Calculated properties

| compound | system | functional | remark | ΔE_B(In 1s, initial state) with respect to the pristine-film In average [eV] | initial-state In 1s core-level binding energy shift relative to the same atom in the defect-free structure [eV] |
|---|---|---|---|---|---|
| reduced-density amorphous InGaZnO₄ (ρ = 4.75 g cm⁻³) | In atom (bonded to 4 O and 1 H; to 5 O without the defect; 1.91 Å from the defect) at an O vacancy holding one H (charge -1; as H on metal; the missing O was bonded to 2 In and 1 Ga; nearest metals Ga at 1.7 Å, In at 1.9 Å, Ga at 3.3 Å, Zn at 3.6 Å and In at 3.7 Å) | r2SCAN meta-GGA | not checked against measurements; a learned potential made the glass; it may ionize in a larger cell; metals trap two of the electrons, and in HSE06 such forms are almost never as stable as charge +1; without the cell's charged background, about 0.2 eV higher per unit of positive charge; with the core hole its sign may differ | 0.09 | 0.37 |